Computed values

[r²SCAN] Ge2SiO6 (P4_2/mnm): K0 = 271 GPa
[derived from HSE06, and from the study of self-trapping (r2SCAN+rVV10, with the carrier's self-interaction removed), with any spin-orbit correction] Sr3GeO6 (Cmc2_1): calculated band gap (including any spin-orbit correction) minus the self-trapped hole level depth = 2.25 eV